DFT results

At the r2SCAN level, Zn7Ga2 (P-31m, trigonal) shows a ΔE_f of 0.1 eV/atom.
According to HSE06, BIBO (Pca21, orthorhombic) has a ΔE_f of -2.2 eV/atom.
According to HSE06+D3, W4Mo3Se24S14 (P3, trigonal) has a ΔE_f of -0.3 eV/atom.
At the r2SCAN level, SrNb3F9 (P-1, triclinic) shows a ΔE_f of -3.2 eV/atom.
At the r²SCAN+U level, MgNi2(BO3)2 (Pnnm, orthorhombic) shows a ΔE_f of -2.2 eV/atom.
According to r2SCAN, Ta6Ir5Pt2Sn4Sb3 (C2, monoclinic) has a ΔE_f of -0.6 eV/atom.
At the r²SCAN+rVV10 level, Ba4P2S (I-42d, tetragonal) shows a ΔE_f of -1.6 eV/atom.
According to r2SCAN, Y3Ir7Si4 (C2/m, monoclinic) has a ΔE_f of -1.0 eV/atom.
According to r²SCAN+rVV10, Ag3ScIn2Te6 (I-42d, tetragonal) has a ΔE_f of -0.5 eV/atom.
In the lab, YPd (phase not stated) shows a formation enthalpy of -190 kJ/mol (298 K, high temperature calorimetry). At the r2SCAN level, CsCl-type YPd shows a ΔE_f of -0.9 eV/atom.
According to r²SCAN+rVV10, ordered MgTe0.8S0.2 (I-4m2, tetragonal) has a ΔE_f of -1.1 eV/atom.
According to r2SCAN, Li7Ta11N16 (P2/m, monoclinic) has a ΔE_f of -1.2 eV/atom.
At the HSEsol level, TlSr5Zn12O18 (Pm) shows a ΔE_f of -1.8 eV/atom.
At the LDA level, W2Pt (P4/nmm, tetragonal) shows a ΔE_f of 0.0 eV/atom.
According to r2SCAN, KYPt4 (P6/mmm, hexagonal) has a ΔE_f of -0.7 eV/atom.
At the r²SCAN+U level, ZnNiO2 (R-3m, rhombohedral) shows a ΔE_f of -1.4 eV/atom.
According to r2SCAN, TiAg2Al2 (Cmmm, orthorhombic) has a ΔE_f of -0.2 eV/atom.
According to r²SCAN+rVV10, SrBi2 (P4/mmm, tetragonal) (no spin) has a ΔE_f of -0.6 eV/atom.
Measurements on VO (face-centred cubic, Fm-3m) find a formation enthalpy of -431.8 kJ/mol (298 K). According to HSE06, VO (Pmmn) has a ΔE_f of -2.5 eV/atom.
At the r²SCAN+rVV10 level, RbY2InSe4 (P2/m, monoclinic) shows a ΔE_f of -1.8 eV/atom.
At the HSE06 level, LiReN2 (P63/mmc, hexagonal) shows a ΔE_f of -0.6 eV/atom.
At the revTPSS level, Sc4ZrN4 (C2/m) shows a ΔE_f of -1.8 eV/atom.
According to r2SCAN, KGdHfO4 (Cmcm) has a ΔE_f of -3.4 eV/atom.
According to r²SCAN+rVV10, Na6Mg(SO4)4 (P1) has a ΔE_f of -2.0 eV/atom.